Calculated properties

formula	space group	case	theory	bulk modulus [GPa]	measured
PbTiCl6	R3	-	PBE+D3(BJ)	14	-
face-centered cubic aluminum	-	initial symmetry R-3m	PET-MAD-S 1.6 (machine-learned potential)	84	bulk modulus = 75 GPa (293 K)
SrMg4Ti	P-6m2, #187	-	SevenNet-l3i5 (machine-learned potential)	31	-
Sn2PbSi5	Cmm2, #35	-	PET-OMat-S (machine-learned potential)	57	-
1T-tantalum(IV) sulfide	P-3m1, #164	-	PBE+D3(BJ)	51	-
Bi4Sn	I4/mmm, #139	-	PET-OMAD-S (machine-learned potential)	57	-
PbSiC2	R3m	on the lattice of SnSiC2	SevenNet-l3i5 (machine-learned potential)	198	-
Ge4SeTe3	P4/mmm	-	MACE-MPA-0 (machine-learned potential)	52	-
In5P2As3	R3m	-	PET-OMat-S (machine-learned potential)	52	-
LiScSTe	Pmm2, #25	-	PET-OMat-S (machine-learned potential)	50	-
TiCo2Hg	Fm-3m, #225	-	DFT-PBE	170	-
Y2Ni3AsCl	R3m, #160	-	MACE-MPA-0 (machine-learned potential)	71	-